Computed values

compound	symmetry	functional	real permittivity ε′ at 633 nm	imaginary part of the dielectric function at 633 nm
Ba1 Bi3 In1	Pmn2<sub>1</sub>	r2SCAN+rVV10	-0.13	17
Ni3 Pd1 Si4 Y2	P-4m2	r2SCAN meta-GGA	-1.8	13
As1 P2 Sc3	Pnma	r2SCAN meta-GGA	8.2	14
Ga2 In6 Mg3	I4/mmm	r2SCAN meta-GGA	-19	42